DFT results

crystal; space group; case; theory; remark; E_surf [J/m2]
yttrium hafnium gallium nitride (Y₄Hf₆Ga₂N₅); C2/m; (101) surface plane; PBEsol; -; 1.77
bismuth magnesium zinc telluride (BiMg₂ZnTe₅); P3m1; (0001) surface plane; rev-vdW-DF2; -; 0.32
silver copper sulfide (Ag₃CuS₃); P2₁/m; (001) surface plane; r²SCAN; -; 0.23
V₃InHg₂Ag₂O₁₂ (010) surface; Cc; -; r²SCAN; perhaps lowered by a distortion; 0.56
In₁₈TlSb₅S₃₆ (201̄) surface; Pm; -; r²SCAN; -; 0.30
samarium ruthenium silicide (SmRu₂Si₂); P4/nmm; (113) surface plane; r²SCAN; -; 1.80
Ca2Al2O5; Ima2; (110) surface; r²SCAN; may be polar; 2.32
LiZn6Mo16TcO56; P1; (010) surface; r²SCAN; -; 0.17
Be2NiAl2GeO8; Pmc21; (001) surface; r²SCAN+U; may be polar; 2.13
intermetallic PrPt (101) surface; Pnma; -; r²SCAN; -; 1.12
intermetallic Hf₂MnIr (211) surface; P4/mmm; non-spin-polarized; r²SCAN; -; 2.61
cadmium zinc oxide (CdZn₃O₄); P2₁; (101̄) surface plane; r²SCAN; -; 1.06